Within TASK, Si on C's site near the interface of nitrided SiO2 on the polar faces of 4H-SiC (5.8 Å into the 4H-SiC from interface 2, the C face, (000-1), of 4H-SiC against nitrided SiO2, at a site bonded to 4 Si) (remark: one site in one model; the same calculation in HSE06 missed its lab check) is found to have a disproportionation energy U_eff for 2 D^q → D^(q+1) + D^(q−1), q = +1 of 0.51 eV.

a near-interface H interstitial at Al2O3 on In0.5Ga0.5As(110) (0.2 Å into the amorphous Al2O3 from interface 2, the lower (110) face of In0.5Ga0.5As against Al2O3, bonded to 1 As at charge +1, bonded to 1 Al + 1 Ga at charge -1) was studied in HISS (remark: one site in one model; includes a wider rearrangement of the stack; the H stays a proton, with its electrons on the stack's own atoms; the same calculation in HSE06 missed its lab check), where its disproportionation energy U_eff for 2 D^q → D^(q+1) + D^(q−1), q = 0 equals -1.24 eV.